When the reaction GeH3C4H9(g) → GeH2C4H9* + H* (dissociative adsorption) at the two atoms of one dimer (bare Si and bare Si) on 2×1-reconstructed Si(001), otherwise Cl-terminated (A = 2.36 nm² per surface cell) is calculated with RPBE//r2SCAN+rVV10 (remark: not checked against measurements), the E_ads before reaction (negative = bound) is 0.15 eV, the energy of reaction, from isolated reactants to product is -1.29 eV and the reaction energy ΔE, separated reactants → product, at the most favorable site found is -1.65 eV.
When the reaction PH3(g) → PH2* + H* (dissociative adsorption) at the two atoms of one dimer (bare Si and bare Si) on clean Si-terminated Ge(001)-(2×1) (A = 2.56 nm² per surface cell) is calculated with rev-vdW-DF2//r2SCAN+rVV10 (remark: not checked against measurements), the E_ads before reaction (negative = bound) is -1.07 eV and the energy of reaction, from isolated reactants to product is -2.08 eV.
When the reaction O-BCl2* + H → O-BCl* + HCl (ligand's removal by a hydrogen atom; following O-H* + BCl3 → O-BCl2* + HCl; the grafted B is bonded to one O of the surface) on silanol-terminated SiO2(101) in the α-cristobalite structure, α_OH = 4.9 OH/nm² (single silanols only) (A = 1.63 nm² per surface cell) is calculated with r2SCAN+rVV10 (remark: not checked against measurements), the E_ads before reaction (negative = bound) is -0.09 eV, the reaction energy ΔE, separated reactants → separated products is 0.61 eV, the reaction energy excluding product desorption (separated reactants to adsorbed products) is 0.19 eV and the ΔE_des of the gaseous product is 0.42 eV.
When the reaction SiHCl3(g) → SiHCl2* + Cl* (dissociative adsorption) at two neighbouring atoms of a step's edge (bare Si and bare Si) on otherwise H-covered 4H-SiC(000-1) with bilayer steps (2.62 nm² cell) is calculated with HSE06-D3(BJ)//r2SCAN+rVV10 (remark: not checked against measurements; a structure isn't fully relaxed; its electronic state is in doubt), the E_ads before reaction (negative = bound) is -0.56 eV and the energy of reaction, from isolated reactants to product is -3.59 eV.